ferroelectric lithium niobate, initial space group Cc; SevenNet-l3i5+D3(BJ) (machine-learned potential); total-energy difference E − E_R-3: -26.97 meV atom⁻¹
VOF [P21/c]; revTPSS (remark: doubtful: it includes the strain energy of another functional's geometry); total-energy difference E − E_R-3: -68.48 meV atom⁻¹
Ba2BiTaO6 [C2/m, no. 12]; DFT-LDA (remark: doubtful: it includes the strain energy of another functional's geometry); total-energy difference E − E_R-3: -0.75 meV atom⁻¹
S [Pnnm]; r²SCAN (remark: doubtful: it includes the strain energy of another functional's geometry); total-energy difference E − E_R-3: -40.91 meV atom⁻¹